We ran PBEsol on r2SCAN geometries on W on Ta's site in amorphous Ta2N (mean over sites) (remark: not checked against measurements; a learned potential made the glass; sites were chosen for an easy hop of the host's atom) and found that its binding energy to a neighbouring Ta vacancy (positive if they attract) is -0.18 eV, its barrier to hop into a neighbouring Ta vacancy is 0.60 eV and its activation energy of the vacancy hop relative to Ta's own (barrier difference less binding) is 0.09 eV.
We ran RPBE on r2SCAN geometries on P on Ta's site in amorphous TaN (mean over sites) (remark: not checked against measurements; a learned potential made the glass; some hops don't start from their lowest state; some hops differ from the host atom's; sites were chosen for an easy hop of the host's atom) and found that its binding energy to a neighbouring Ta vacancy (positive if they attract) is 0.18 eV and its activation energy of the vacancy hop relative to Ta's own (barrier difference less binding) is -1.11 eV.